First-principles data

We ran HSE06 on tetragonal Cu₂Ru₃Mo (P4/mmm) and found that its ΔHf is 0.4 eV per atom.
We ran N12 on monoclinic Hg₂Cd₃Se₃Te₂ (Cm) and found that its ΔHf is -0.3 eV per atom.